First-principles data

wurtzite gallium nitride, point defect Fe_{Ga}, energetically preferred configuration in each charge state by DFT-HSE06 (remark: not checked against measurements) -> transition level above the valence band top at a hydrostatic volume change of -1.5% (0/-1) 2.776 eV, transition level above the valence band top at a hydrostatic volume change of +1.5% (0/-1) 2.695 eV, transition level above the valence band top at -2% biaxial strain in the (001) plane (0/-1) 2.747 eV, transition level above the valence band top at +2% biaxial strain in the (001) plane (0/-1) 2.568 eV, transition level above the valence band top at -1% strain under uniaxial stress along [100] in the most favourable orientation (0/-1) 2.694 eV, transition level above the valence band top at +1% strain under uniaxial stress along [100] in the most favourable orientation (0/-1) 2.691 eV
monoclinic ZrO2(-111), hydroxylated (4.5 bridging OH per nm²), reaction O-H* + Hf(NMe2)4 → O-Hf(NMe2)3* + HNMe2 (Hf(NMe2)4 = tetrakis(dimethylamido)hafnium) at a full inhibitor layer of aniline (bound by aniline + OH* → C6H6N* + H2O; 2.3 per nm²), less one molecule per cell,, at a gas pressure of 10 Pa, in a 1.33 nm² simulation cell by transition-state theory on r2SCAN+rVV10 (remark: not checked against measurements; other bonds change too; with estimated vibrations) -> log10 of the reaction probability per collision (250 °C) 0.0
H_i in a-InGaZnO4 (quench rate 270 K/ps), structure 8, 168 atoms per cell by DD-PBE0 (remark: a learned potential made the glass; the activation energy is too high, to judge by measurements; the highest saddle's energy is only estimated) -> long-range migration barrier from the deepest site (charge +1) 1.25 eV
SbCl3 adsorbed on α-cristobalite SiO2(101) with 4.9 single silanols per nm², coverage 0.61 per nm², intact by ωB97M-V//r2SCAN+rVV10 (remark: the same calculation in r2SCAN+rVV10 missed its lab check) -> adsorption energy (negative if bound) -0.69 eV
0°-aligned BN/BN bilayer (bottom layer Ab, top layer Bc), under a normal load of 2 GPa, stacking sequence read from the bottom, uppercase = anion by HSE06 on r2SCAN+rVV10 geometries (remark: not checked against measurements) -> calculated band gap 5.76 eV
gas-phase ion-pair formation e⁻ + HfCl3(NEt2) → HfCl2(NEt2)⁺ (rearranged) + Cl⁻ + e⁻ by B2GP-PLYP-D3(BJ)//ωB97X-D3(BJ) (remark: not checked against measurements) -> thermochemical threshold energy at 0 K 8.12 eV
pristine RuAl(110), surface Ru atom (bonded to 6 Al and 4 Ru, and to Cl of the adsorbate; 0.1 Å above the adsorbate-free surface's top heavy atom; one of 3 alike) beside reacted GeCl4 (split into ClGe (on Ru) and 3 × Cl (on Al and Ru)), areal coverage of 1.00 per square nanometer by r2SCAN+rVV10 (remark: other products may be lower) -> shortest bond length Ru-Al 2.51 Å, longest bond length Ru-Al 2.68 Å, shortest bond length Ru-Ru 2.91 Å, longest bond length Ru-Ru 3.02 Å, bond length Ru-Cl (to the adsorbate) 2.45 Å
nitrided SiO2 on the (0001) and (000-1) faces of 4H-SiC, C atom (bonded to 2 O at 1.30 to 1.41 Å and 1 Si at 1.82 Å; bonded to the added O; 0.3 Å into the 4H-SiC from the interface at the C face (000-1) of 4H-SiC) at interstitial O (charge +1; spin moment 1 μB; 0.8 Å into the 4H-SiC from the interface at the C face (000-1) of 4H-SiC) in a stack by DFT-HSE06 (remark: one small model of the interface; a lower structure may be missing) -> intrinsic-atomic-orbital (IAO) charge of C (ground state) 0.02 e
pristine TiN(100), reaction [C4H10O3P]* + Ru(chd)(CO)3 → [C4H10O3P]Ru(chd)(CO)2* + CO (Ru(chd)(CO)3 = tricarbonyl(1,3-cyclohexadiene)ruthenium) at a full inhibitor layer of butylphosphonic acid (bound by BuPO3H2 → PC4H10O3* + ½ H2; 5.6 per nm²), at a gas pressure of 10 Pa, in a 1.78 nm² simulation cell by transition-state theory on rev-vdW-DF2//r2SCAN+rVV10 (remark: not checked against measurements; from a constrained structure, not a true saddle; with estimated vibrations) -> log10 of the reaction probability per collision (250 °C) -85.0
Ir(111)-(2×2)-O (θ = 1/4, fcc sites), Pt atom (in C9H15Pt; bonded to 8 C) of the adsorbed product of the step Pt(MeCp)Me3 → C9H15Pt* + H* (Pt(MeCp)Me3 dissociates at a C-H bond of the ring's methyl), areal coverage of 0.98 per square nanometer by PBEsol ΔSCF on r2SCAN+rVV10 geometries (remark: not checked against measurements; the product may have lower forms; less sure for a transition metal in a compound) -> core-level Pt 4f7/2 binding-energy shift (relative to Pt bonded to 8 C in gaseous Pt(MeCp)Me3, after adding the adsorbate-free surface's work function) 0.08 eV
Ru(0001) (clean) vs. a-SiO2 (4.1 OH nm⁻²), initial uptake of tricarbonyl(trimethylenemethane)ruthenium after the inhibitor aniline (100 Pa; a layer with a one-molecule gap in each cell wherever it stays), precursor partial pressure 10 Pa by transition-state theory on optB88-vdW//r2SCAN+rVV10 (no better than guessing on published processes) (remark: r2SCAN+rVV10 missed its lab check on sticking probabilities; first steps on ideal surfaces, not a film's selectivity; one patch of a glass that a learned potential made; the reference surface relaxed to a lower form; the slab has a lower form; this approach missed its lab check on selectivity; uptake on Ru(0001) may be too high) -> log10 of the uptake rate on Ru(0001) over that on SiO2 (150 °C) 4.6
a-HfO2 (6.7 OH/nm²), reaction O-H* + SiMe3Cl → O-SiMe3* + HCl (SiMe3Cl = chlorotrimethylsilane), at a gas pressure of 10 Pa, in a 1.19 nm² simulation cell by transition-state theory on HSE06-D3(BJ)//r2SCAN+rVV10 (remark: r2SCAN+rVV10 missed its lab check on sticking probabilities; a lower path may exist; one patch of a glass that a learned potential made; the adsorbed product is no minimum) -> log10 of the net rate per site in s⁻¹, ignoring competing reactions (150 °C) -0.6, log10 of the net rate per site in s⁻¹, ignoring competing reactions (250 °C) -0.5, log10 of the net rate per site in s⁻¹, ignoring competing reactions (350 °C) -0.4, log10 of the net rate per site in s⁻¹, ignoring competing reactions (450 °C) -0.3
alpha-Al2O3 (R-3c), C on Al's site, charge 0, spin 1/2, about C3 symmetry, nucleus: O with 3 Al at 1.76 to 1.86 Å, 2.63 Å from the atom with the most spin, mean of 3 alike by r2SCAN on HSE06 geometries (remark: in a test radical the isotropic part was over 25% off the all-electron value) -> isotropic ¹⁷O hyperfine coupling a -6.32 MHz, axial ¹⁷O hyperfine coupling b (A∥ = a + 2b) -2.51 MHz
amorphous In-Ga oxide (In:Ga = 1:1), In atom (neighbours O at 2.08, 2.13, 2.13, 2.17 and 2.26 Å; nearest metal Ga at 3.02 Å; 2.52 Å from the defect) at an O vacancy (charge +1; the missing O was bonded to 3 In and 1 Ga; nearest metals In at 2.1 Å, In at 2.2 Å, In at 2.5 Å, Ga at 3.2 Å and Ga at 3.2 Å) by HSE06 on r2SCAN geometries (remark: not checked against measurements; a learned potential made the glass; this method's Ga and In couplings were 30 to 70% too small in two measured radicals; the isotropic part lacks core polarization; this form is never the stable one in HSE06) -> isotropic ¹¹⁵In hyperfine coupling 327 MHz, principal ¹¹⁵In hyperfine value (smallest in size) 315 MHz, principal ¹¹⁵In hyperfine value (middle in size) 316 MHz, principal ¹¹⁵In hyperfine value (largest in size) 350 MHz
tetragonal (P42/nmc) HfO2 co-doped with La on 12.5% and Ce on 6.25% of the cation sites, with compensating vacancies on 3.12% of the O sites, stress-free, Hf26La4Ce2O62 SQS supercell, one configuration by r2SCAN+rVV10 (remark: the tetragonal cell is distorted, and is tetragonal only on average) -> effective coordination number of O 3.3, mean bond length of O 2.161 Å
4H-silicon carbide, (F_{i} + O_{C}) complex, 4H polytype, charge 0, spin 1/2, on the quasi-cubic site of C, about Cs symmetry, nucleus: Si with 3 C at 1.84 to 1.85 Å and 1 F at 1.98 Å, with the most spin by DD-PBE0 on HSE06 geometries -> net spin on the atom (in its Voronoi cell) 0.296 electrons